Calculated properties

the actinium mononitride (100) surface (No. 225) was studied in r²SCAN+rVV10, where its surface energy per unit area equals 0.68 J m-2.
the Li5IrPt4In6 (111) surface (No. 216) was studied in r²SCAN+rVV10, where its surface energy per unit area equals 1.02 J m-2.
the CsPa3O2N4 (0001) surface (No. 164) was studied in r²SCAN+rVV10 (remark: may be polar), where its surface energy per unit area equals 1.28 J m-2.
The (110) surface of LaCu2O4 (C2/c) was studied in r²SCAN+U+rVV10 (remark: may be polar), where its surface energy per unit area equals 1.57 J m-2.
the Hf5TiC6 (111) surface (No. 123) was studied in r2SCAN, where its surface energy per unit area equals 2.18 J m-2.
the Cs3Sc8S12 (001) surface (No. 10) was studied in r²SCAN+rVV10, where its surface energy per unit area equals 0.42 J m-2.
The (120) surface of MgNiSi2O6 (P21/c) was studied in r²SCAN+U, where its surface energy per unit area equals 1.25 J m-2.
the silicon ditelluride (110) surface (No. 217) was studied in r2SCAN (remark: may be polar), where its surface energy per unit area equals 0.27 J m-2.
Within PBEsol, the (121) surface of ZrNbNi6 (Pmm2) (no spin) is found to have a surface energy per unit area of 2.51 J m-2.
Within r2SCAN, the Ba3SrIn4O10 (100) surface (No. 131) is found to have a surface energy per unit area of 1.04 J m-2.
Within r²SCAN+rVV10, the hexagonal lanthanum tribromide (21-30) surface (No. 176) is found to have a surface energy per unit area of 0.25 J m-2.
Within r²SCAN+rVV10, the (110) surface of Ag2CdO(CO3) (Pmma) is found to have a surface energy per unit area of 0.66 J m-2.
Within r2SCAN, the (910) surface of Be2GeSi5As4 (Cm) is found to have a surface energy per unit area of 1.00 J m-2.
the Co8Ni (211) surface (No. 139) was studied in r2SCAN, where its surface energy per unit area equals 2.64 J m-2.
Within r²SCAN+rVV10, the Pd3Pb3Bi4 (010) surface (No. 63) is found to have a surface energy per unit area of 0.69 J m-2.
Within r²SCAN+U+rVV10, the NaCrF6 (102) surface (No. 132) is found to have a surface energy per unit area of 0.22 J m-2.